Calculated properties

Formula  Symmetry  Theory  Result
Sc3CoIrSn  I4/mmm  DFT-PBEsol  E_form -0.68 eV/atom
Ba2CaO3  C2/c  DD-RSH-CAM  theoretical min. direct gap 5.865 eV
Rb3Cu2I5  Immm  DFT-PBEsol  volume 35.3 Å^3/atom
LiYSe2  R3m  DFT-PBEsol  theoretical bandgap energy 1.41 eV